{"formula": "L12 FeNi3", "xc": "LDA", "net spin moment [μB per atom]": 1.17, "observed": "saturation moment per atom = 1.2 μB (Cu3Au type, ordered, approximate)"}